DFT results

1. FeTaTe3 [#11]: r2SCAN+rVV10 mean free path above which phonons carry half of the heat at 300 K (Boltzmann transport, r²SCAN) 45.3 nm, 4-phonon to total scattering rate ratio for heat-carrying modes (phonon BTE, r2SCAN, 300 K) 3.8 %